Simulation summary

a 2-atom Re cluster on bare Si(100), with buckled dimers (p(2×2)), lowest form found, including any reaction with the surface by DFT-PBEsol (remark: the same calculation in r2SCAN+rVV10 missed its lab check; an atom lies within the surface; the lowest form lies wholly beneath the top layer; it reacts with the surface, and a lower structure may well be missing) => energy gain per atom on clustering of isolated adatoms (positive if clustering is favorable) -1.06 eV, energy per atom relative to the bulk metal 0.88 eV, per-atom atomisation energy of the adsorbed cluster into gas-phase atoms, leaving the clean slab 7.91 eV